Simulation summary

compound	space group	theory	result
cubic spinel zinc gallate	-	G0W0 with spin-orbit coupling	calculated VBM–CBM gap 4.98 eV
Al1 O1 Ti3	Cmcm	DFT-r2SCAN	volume 13.7 Å³/atom
Ba4 Fe1 O8 Ta1	Cmmm	r²SCAN+U	shear elastic modulus 53 GPa; E-modulus 137 GPa
Ni1 O6 Te1 Ti1	P4₂nm	r²SCAN+U	ρ 5.67 g/cm3; decomposition energy ΔEd (compound minus competing phases) -28 meV/atom